Q: What does DFT (r2SCAN) give for a (100)-oriented tetragonal TiPtAuCu surface [I-4m2] (5.8 Å thick)?
A: The average nearest-neighbor distance ⟨d_NN⟩ is 2.647 Å, the distance between the top and bottom atomic planes of the slab is 4.145 Å and the shortest nearest-neighbor distance is 2.555 Å.